First-principles data

| Formula | System | Method | Remark | Result |
|---|---|---|---|---|
| Ru(0001) with 4.0 F/nm² on the terrace | etch step *RuO3 + *F → RuO3F(g) (the Ru is an adatom, and takes F from the terrace), A = 1.01 nm² per surface cell | RPBE//r2SCAN+rVV10 | not checked against measurements; other bonds change too; the open-shell product is less sure | reaction energy (to the separated products) 3.67 eV; desorption energy of the gaseous product (from its lowest adsorbed form found) 3.08 eV |
| the reaction CCCCC* → CCC* + C2* on Mo(321) | - | RPBE//rev-vdW-DF2 | not checked against measurements | reaction energy (each species adsorbed separately) -0.59 eV |
| bond scission of adsorbed BH₃ that gives BH₂* and H* on tungsten (110) | - | rev-vdW-DF2 | not checked against measurements | reaction energy (each species adsorbed separately) -0.22 eV |
| the reaction SiH3Cl* → SiH2Cl* + H* on Si-terminated tetragonal MoSi2(112) precovered with 16.9 Si per nm² | 1.24 nm² cell | r2SCAN+rVV10//rev-vdW-DF2 | not checked against measurements; the surface itself rearranges; the layer rearranges into a lower form than its reference; the layer has a lower arrangement that the search missed | reaction energy (each species adsorbed separately) -1.45 eV |
| *Hf(NH₃)Cl₄ → *Hf(NH₂)Cl₄ + *H on the Hf/N-terminated HfN(100) facet | - | RPBE//rev-vdW-DF2 | this method puts whole depositions too far uphill; the program warned about an electronic state | reaction energy (each species adsorbed separately) -0.68 eV |
| methylated amorphous SiO2 (a model of SiOCH), with 2.8 Si-CH3 and 1.4 OH per nm² | reaction O-H* + Ru(EtCp)(NC4H4) → O-Ru(EtCp)* + pyrrole (Ru(EtCp)(NC4H4) = (ethylcyclopentadienyl)(pyrrolyl)ruthenium) at a full inhibitor layer of (dimethylamino)trimethylsilane (bound by SiMe3(NMe2) + H* → SiC3H9* + C2H7N; 0.7 per nm²), 1.45 nm² cell | rev-vdW-DF2//r2SCAN+rVV10 | not checked against measurements; one patch of a glass that a learned potential made; the slab may have a lower form | reaction energy (from the separated reactants to the adsorbed products) 0.50 eV; reaction energy (from the separated reactants to the separated products) 1.49 eV |
| *CH₃N(CH₃)CH₂CH₂NCH₃ → *CH₃NCH₂CHN(CH₃)CH₃ + *H on the Ni/Si-terminated NiSi(111) facet | - | RPBE//rev-vdW-DF2 | not checked against measurements | reaction energy (each species adsorbed separately) -0.30 eV |
| reaction CoCp2* → Co(cyclo[CCHCHCHCH])(Cp)* + H* on Co(0001) | - | rev-vdW-DF2 | this method puts whole depositions too far uphill | reaction energy (each species adsorbed separately) -1.62 eV |
| amorphous SiBCN containing 8 atomic percent hydrogen (modeled as Si₂₈B₂₄N₅₄C₈H₁₀) | reaction Si-C + H2 → Si-H + H-C of one molecule with one Si-C bond, average of 3 typical bonds | rev-vdW-DF2 on r2SCAN+rVV10 geometries | the same calculation in r2SCAN+rVV10 missed its lab check on reaction energies; the glass is a bond-switching model; this glass's gap and easiest reactions may be those of defects; many such bonds gave no path | reaction energy (from the free gas and the empty glass, negative if favourable) 0.93 eV |
| otherwise H-terminated Si(001)-(2×1) | reaction Si2H5* + H* → SiH2* + SiH4(g) (elimination from an adsorbed fragment; the group's SiH3 leaves with the other site's H, and its Si atom bonds to that site) at the two atoms of one dimer (Si-Si2H5 and Si-H), lateral cell area of 2.36 nm² | HSE06-D3(BJ)//r2SCAN+rVV10 with a ωB97M-V cluster correction | not checked against measurements | reaction energy (to the separated products) 1.45 eV; reaction energy (to the adsorbed products, before desorption) 1.13 eV; desorption energy of the gaseous product 0.31 eV |
| reaction CF3C(O)2CHC(CF3)O* → hfac* + O* on Rh(111) | hfac: hexafluoroacetylacetonate | RPBE//rev-vdW-DF2 | not checked against measurements | reaction energy (each species adsorbed separately) -0.65 eV |
| bond scission of adsorbed CO₂ that gives CO* and O* on iridium (111) | - | r2SCAN+rVV10//rev-vdW-DF2 | not checked against measurements | reaction energy (each species adsorbed separately) -0.99 eV |
| amorphous Si₃N₄ with 4.3 NH₂ and 4.3 NH per 100 Å² of surface | reaction NH2* + OctPO3H2 → C8H18O3P* + NH3 (OctPO3H2 = octylphosphonic acid), slab cell with a surface area of 2.33 nm² | ωB97M-V//r2SCAN+rVV10 | not checked against measurements; its edge-sharing tetrahedra may be unusually reactive; one patch of a glass that a learned potential made; the slab has a lower form | reaction energy (from the separated reactants to the separated products, with the surface annealed) -1.62 eV |